Computed values

Q: What does PBEsol give for the neutral point defect V_Si (site 3 of 4) in CaSi8Y3 [P-4m2, no. 115] (24 atoms per supercell, pure elements as reference)?
A: The E_form is -0.65 eV.

Task: estimate the r²SCAN+SOC result for the neutral point defect As_Al (site 1 of 3) in AlAsGaSb [P1, no. 1] (36 atoms per supercell, pure elements as reference) (remark: doubtful: it includes the strain energy of another functional's geometry).
Answer: E_form 2.24 eV

Q: What does r²SCAN+D3(BJ) give for the neutral point defect Se_Ag in AgGa2LiSe4 [I-4, no. 82] (32 atoms per supercell, pure elements as reference) (remark: doubtful: it includes the strain energy of another functional's geometry)?
A: The E_form is 1.93 eV.

Task: estimate the rVV10 result for the neutral point defect V_Ga in AlGaSe3 [R3c, no. 161] (30 atoms per supercell, pure elements as reference) (remark: doubtful: it includes the strain energy of another functional's geometry).
Answer: E_form 2.63 eV

Q: What does BLYP give for the neutral point defect V_P in As4Ca3P2Sr3 [P-62m, no. 189] (36 atoms per supercell, pure elements as reference) (remark: doubtful: it includes the strain energy of another functional's geometry)?
A: The E_form is 2.08 eV.

Q: What does SevenNet-0 (machine-learned potential) give for a neutral H interstitial in TiIrGe [Pnma] (24-atom cell, from the pure elements)?
A: The E_form is -0.02 eV.

Q: What does optB88-vdW give for a neutral Bi vacancy in CsNa2Bi [Pmmn] (32-atom cell, from the pure elements) (remark: doubtful: it includes the strain energy of another functional's geometry)?
A: The E_form is 2.65 eV.

Task: estimate the PBEsol result for the neutral point defect V_H (1-fold site) in H5K3Mn [I4/mcm, no. 140] (36 atoms per supercell, pure elements as reference) (remark: not the ground state).
Answer: E_form 1.07 eV

Task: estimate the HSE06 result for the neutral point defect V_H (6-fold site) in H4La2Po [R-3m, no. 166] (49 atoms per supercell, pure elements as reference) (remark: doubtful: it includes the strain energy of another functional's geometry).
Answer: E_form 1.04 eV

Task: estimate the r²SCAN+D3(BJ) result for the neutral point defect P_N (site 2 of 2) in Al2Ga2N3P [Cmm2, no. 35] (32 atoms per supercell, pure elements as reference) (remark: doubtful: it includes the strain energy of another functional's geometry).
Answer: E_form 1.31 eV

Task: estimate the optB88-vdW result for the neutral point defect V_Bi (5-fold site) in Ba2Bi5Ge [I4mm, no. 107] (32 atoms per supercell, pure elements as reference) (remark: doubtful: it includes the strain energy of another functional's geometry).
Answer: E_form 0.72 eV

Task: estimate the PBEsol result for a neutral Mn-on-Zn antisite in MnAu5Zn2 [Pbam] (32-atom cell, from the pure elements).
Answer: E_form 0.57 eV

Q: What does LDA give for the neutral point defect Ti_W in Si3TiWZr3 [P-6c2, no. 188] (32 atoms per supercell, pure elements as reference) (remark: doubtful: it includes the strain energy of another functional's geometry)?
A: The E_form is -1.11 eV.

Task: estimate the PET-OMat-S (machine-learned potential) result for a neutral Ta-on-V antisite in TaVAl [Imma] (36-atom cell, from the pure elements).
Answer: E_form 0.45 eV

Task: estimate the HSE06 result for the neutral point defect Ni_Co in Al3CoNi2Ru2 [R3m, no. 160] (32 atoms per supercell, pure elements as reference) (remark: doubtful: it includes the strain energy of another functional's geometry).
Answer: E_form -0.04 eV

Q: What does SevenNet-l3i5 (machine-learned potential) give for the neutral point defect V_Ca (next to 11 Au and 5 Sn) in Au8Ca3Sn3 [P-1, no. 2] (28 atoms per supercell, pure elements as reference)?
A: The E_form is 2.63 eV.

Q: What does r²SCAN+rVV10 give for the neutral point defect O_i in Ge2PbSr2 [Cmmm, no. 65] (30 atoms per supercell, pure elements as reference)?
A: The E_form is -3.17 eV.

Task: estimate the r2SCAN result for the neutral point defect H_i in As3Be4Na [P4/mmm, no. 123] (64 atoms per supercell, pure elements as reference).
Answer: E_form 2.45 eV

Q: What does r²SCAN+rVV10 give for the neutral point defect H_i in FeO6PbSr2 [P21/c, no. 14] (40 atoms per supercell, pure elements as reference) (remark: not the ground state; doubtful: it includes the strain energy of another functional's geometry)?
A: The E_form is -0.76 eV.

Task: estimate the PBEsol result for a neutral Sn vacancy (site 3 of 3) in La2Ir3PtSn4 [P-4m2] (30-atom cell, from the pure elements).
Answer: E_form 2.60 eV

Q: What does r²SCAN+D3(BJ)-ATM+SOC give for the neutral point defect V_In (13-fold site) in AlIn2 [Fddd, no. 70] (36-atom supercell, In-rich conditions) (remark: doubtful: it includes the strain energy of another functional's geometry)?
A: The E_form is 0.53 eV.

Q: What does r²SCAN+SOC give for the neutral point defect In_Al in AlC2InV4 [P-6m2, no. 187] (32 atoms per supercell, pure elements as reference) (remark: doubtful: it includes the strain energy of another functional's geometry)?
A: The E_form is 0.66 eV.

Q: What does vdW-DF-cx give for the neutral point defect V_Sn in spinel Ge2N4Sn (28 atoms per supercell, pure elements as reference) (remark: doubtful: it includes the strain energy of another functional's geometry)?
A: The E_form is 7.68 eV.

Task: estimate the r2SCAN result for the neutral point defect V_Sn in Ba2CaSnTe4 [P2/m, no. 10] (32 atoms per supercell, pure elements as reference).
Answer: E_form 2.31 eV